Calculated properties

Task: estimate the r²SCAN+rVV10 result for PtCoTe₄ [P2/m].
Answer: C_abs/V of a small sphere in water (400–700 nm) 15 μm²/μm³ and C_abs/V of a small sphere in water (700–1350 nm) 4.4 μm²/μm³

Task: estimate the r2SCAN result for Sc4Si2N [I4/mmm].
Answer: colour parameter L* 74, a* value 0.00, yellowness (b*) 8 and C* (CIELAB color) 8

Task: estimate the r²SCAN+U result for HfCr₂RbO₈ [C2/m].
Answer: free-carrier plasma frequency 1.00 eV, rms Fermi velocity ⟨v_F²⟩^(1/2) 1.73 ×10⁵ m/s, product of resistivity and mean free path 90.1 ×10⁻¹⁶ Ω m², minimum plasma energy ħω_p 0.25 eV, maximum Drude plasma frequency 1.30 eV and resistivity–mean free path product along the best axis 51.2 ×10⁻¹⁶ Ω m²

Task: estimate the HSE06 result for Rb2NbPdS4 [Fddd].
Answer: largest sphere-integrated Pd moment magnitude 0.44 μ_B

Task: estimate the r²SCAN shifted to the HSE06 gap + SOC result for ZrH₂Po [R3m].
Answer: RI (long-wavelength limit) 4.77, electronic part of the relative permittivity (ε_el) 22.8, index of refraction at 589 nm 3.42, Δn (long-wavelength limit) 0.800, birefringence value (Δn) at λ = 589 nm 1.168 and direct absorption edge (α = 1 μm⁻¹) 0.70 eV

Task: estimate the r²SCAN+rVV10 result for AcTl₂SbS₄ [Imma].
Answer: average Bader volume of Tl 30.4 Å³, average Bader volume of Ac 24.7 Å³, average Bader volume of Sb 21.5 Å³ and average Bader volume of S 29.2 Å³

Task: estimate the r²SCAN+rVV10 result for C26H26Br2N4O2 [P-1].
Answer: formation energy from the elements -0.08 eV per atom

Q: What does r²SCAN+rVV10 give for C₁₂H₁₈N₈O₂ [P1̄]?
A: The electron density-of-states effective mass is 7.7 mₑ, the N_C (300 K) is 5.3e+20 per cm³, the energy of the next conduction band above the lowest one is 0.00 eV, the effective hole mass is 8.1 mₑ, the effective hole mass for density of states calculations is 9.5 mₑ and the effective density of states in the valence band at 300 K is 7.3e+20 per cm³.